DFT results

Compound & Case & Theory & Remark & Result \\
\hline
CH3CH2I(ads) → CH2CH2I(ads) + H(ads) on Mo(110) at a N(CH3)2 precoverage of 4.5 nm⁻² & 1.12 nm² surface supercell & r2SCAN+rVV10//rev-vdW-DF2 & the same calculation in rev-vdW-DF2 missed its lab check on clean surfaces' barriers; the program warned about an electronic state; the layer rearranges into a higher form than its reference, and a lower one may exist; a lower path, on which other bonds change too, may exist; a reactant or product has no intact minimum & activation energy (E_a) relative to the adsorbed reactant state 1.08 eV \\
Ti on Si's site near the interface of SiO2 on Si3N4 & 1.1 Å into the amorphous SiO2 from interface 2, at a site bonded to 1 N + 3 O & DFT-r2SCAN & one site in one model; the same calculation in HSE06 missed its lab check & defect level (0/-1) above E_V of a-Si3N4 2.42 eV \\